Calculations on the etch step (*O)2SiF2 + PF3(g) → (*O)SiF3 + *OPF2 (PF3 breaking the Si-O back bond) on α-quartz SiO2(0001) with 9.7 geminal silanols per nm² (1.44 nm² cell) with HSE06-D3(BJ)//r²SCAN+rVV10 with a CCSD(T) cluster correction (remark: r2SCAN+rVV10 missed its lab check on barriers) yield an activation barrier (from the adsorbed state) of 3.39 eV, a transition-state energy (relative to the separated reactants) of 3.17 eV, a reverse barrier of 1.41 eV and an overall barrier (largest rise from any state to a later one) of 3.39 eV.

Calculations on the etch step (*Si)2(*SiH)Si(OH) + H2O(g) → (*Si)(*SiH)Si(OH)2 + *SiH (H2O breaking the Si-Si back bond) on silicon (100)-(2×1) whose dimers each hold one OH and one hydrogen, with all OH on the same side of the row (simulation cell with a 1.18 nm² cross-section parallel to the surface) with rev-vdW-DF2//r²SCAN+rVV10 (remark: r2SCAN+rVV10 missed its lab check on barriers) yield an activation barrier (from the adsorbed state) of 1.59 eV, a transition-state energy (relative to the separated reactants) of 0.94 eV and a reverse barrier of 1.44 eV.